1. alpha-Ga2O3 (R-3c): derived from AMSET without the carriers' screening of phonons (r2SCAN's bands fitted to HSE06's, with spin-orbit coupling), and from the phonons' Boltzmann equation (r2SCAN) peak figure of merit with holes at 600 K for the lattice scaled from 300 K 0.061
2. stannite Cu<sub>2</sub>ZnSiTe<sub>4</sub> (No. 121): derived from AMSET without the carriers' screening of phonons (r2SCAN's bands fitted to HSE06's, with spin-orbit coupling), and from the phonons' Boltzmann equation (r2SCAN) peak figure of merit with holes at 600 K for the lattice scaled from 300 K 0.361
3. MgBe2Te3 (Cc): derived from AMSET without the carriers' screening of phonons (r2SCAN's bands fitted to HSE06's, with spin-orbit coupling), and from the phonons' Boltzmann equation (r2SCAN+rVV10) peak figure of merit with holes at 600 K for the lattice scaled from 300 K 0.102
4. Mg2HgSe3 (Cc): derived from AMSET without the carriers' screening of phonons (r2SCAN's bands fitted to HSE06's, with spin-orbit coupling), and from the phonons' Boltzmann equation (r2SCAN+rVV10) peak figure of merit with holes at 600 K for the lattice scaled from 300 K 0.484
5. wurtzite-stannite Cu<sub>2</sub>CdSiSe<sub>4</sub>: derived from AMSET without the carriers' screening of phonons (r2SCAN's bands fitted to HSE06's, with spin-orbit coupling), and from the phonons' Boltzmann equation (r2SCAN) peak figure of merit with holes at 600 K for the lattice scaled from 300 K 0.339
6. Sr<sub>3</sub>Ga<sub>2</sub>As<sub>4</sub> (strontium gallium arsenide) (No. 15): derived from AMSET without the carriers' screening of phonons (r2SCAN's bands fitted to HSE06's, with spin-orbit coupling), and from the phonons' Boltzmann equation (r2SCAN+rVV10) peak figure of merit with holes at 600 K for the lattice scaled from 300 K 0.217
7. Zn<sub>2</sub>SiSe<sub>4</sub> (No. 121): derived from AMSET without the carriers' screening of phonons (r2SCAN's bands fitted to HSE06's, with spin-orbit coupling), and from the phonons' Boltzmann equation (r2SCAN+rVV10) peak figure of merit with holes at 600 K for the lattice scaled from 300 K 0.214
8. inverse spinel Zn<sub>2</sub>SnO<sub>4</sub> (No. 74): derived from AMSET without the carriers' screening of phonons (r2SCAN's bands fitted to HSE06's, with spin-orbit coupling), and from the phonons' Boltzmann equation (r2SCAN+rVV10) peak figure of merit with holes at 600 K for the lattice scaled from 300 K 0.031
9. Cu2MgSiTe4 (I-42m): derived from AMSET without the carriers' screening of phonons (r2SCAN's bands fitted to HSE06's, with spin-orbit coupling), and from the phonons' Boltzmann equation (r2SCAN+rVV10) peak figure of merit with holes at 600 K for the lattice scaled from 300 K 0.445
10. Na<sub>2</sub>Sr<sub>3</sub>P<sub>4</sub> (sodium strontium phosphide) (No. 14): derived from AMSET without the carriers' screening of phonons (r2SCAN's bands fitted to HSE06's, with spin-orbit coupling), and from the phonons' Boltzmann equation (r2SCAN+rVV10) peak figure of merit with holes at 600 K for the lattice scaled from 300 K 0.126
11. Cd2SiS4 (I-4), temperature: 600, bands: hse06, carriers: holes, doping: 19: derived from AMSET without the carriers' screening of phonons (r2SCAN's bands fitted to HSE06's, with spin-orbit coupling), and from the phonons' Boltzmann equation (r2SCAN+rVV10) peak figure of merit with holes at 600 K for the lattice scaled from 300 K 0.112
12. cubic ScN: derived from AMSET without the carriers' screening of phonons (r2SCAN's bands fitted to HSE06's, with spin-orbit coupling), and from the phonons' Boltzmann equation (r2SCAN) peak figure of merit with holes at 600 K for the lattice scaled from 300 K 0.0461
13. Sc2TeSe2 (Immm): derived from AMSET without the carriers' screening of phonons (r2SCAN's bands fitted to HSE06's, with spin-orbit coupling), and from the phonons' Boltzmann equation (r2SCAN+rVV10) peak figure of merit with holes at 600 K for the lattice scaled from 300 K 0.113
14. chalcopyrite CdSiAs2 (I-42d): derived from AMSET without the carriers' screening of phonons (r2SCAN's bands fitted to HSE06's, with spin-orbit coupling), and from the phonons' Boltzmann equation (r2SCAN) peak figure of merit with holes at 600 K for the lattice scaled from 300 K 0.296
15. Mg<sub>3</sub>HgTe<sub>4</sub> (magnesium mercury telluride) (No. 215): derived from AMSET without the carriers' screening of phonons (r2SCAN's bands fitted to HSE06's, with spin-orbit coupling), and from the phonons' Boltzmann equation (r2SCAN+rVV10) peak figure of merit with holes at 600 K for the lattice scaled from 300 K 0.378
16. Cd3Te2Se (Cc), temperature: 600, bands: hse06, carriers: holes, doping: 19: derived from AMSET without the carriers' screening of phonons (r2SCAN's bands fitted to HSE06's, with spin-orbit coupling), and from the phonons' Boltzmann equation (r2SCAN+rVV10) peak figure of merit with holes at 600 K for the lattice scaled from 300 K 0.326
17. ZrGeO<sub>3</sub> (No. 148): derived from AMSET without the carriers' screening of phonons (r2SCAN's bands fitted to HSE06's, with spin-orbit coupling), and from the phonons' Boltzmann equation (r2SCAN+U+rVV10) peak figure of merit with holes at 600 K for the lattice scaled from 300 K 0.0359
18. Sr3GeBr2 (Immm): derived from AMSET without the carriers' screening of phonons (r2SCAN's bands fitted to HSE06's, with spin-orbit coupling), and from the phonons' Boltzmann equation (r2SCAN) peak figure of merit with holes at 600 K for the lattice scaled from 300 K 0.332
19. HgZn<sub>4</sub>S<sub>5</sub> (mercury zinc sulfide) (No. 160): derived from AMSET without the carriers' screening of phonons (r2SCAN's bands fitted to HSE06's, with spin-orbit coupling), and from the phonons' Boltzmann equation (r2SCAN+rVV10) peak figure of merit with holes at 600 K for the lattice scaled from 300 K 0.204